First-principles data

[HSE06] CsHf8N10 (P21/m): theoretical band gap = 0.00 eV
[r²SCAN] Nb2Ni5Cu (Pmm2), (100) surface, no spin: surface energy = 2.31 J/m²
[r²SCAN+rVV10] KAgIn2S4 (I-42m), face: (0 0 1) (remark: with most of the surface rearranged): share of the equilibrium shape on {001} = 35 %
[r²SCAN] ordered Ta0.5Nb0.5Si2 (P6422): volume = 14.5 Å³ per atom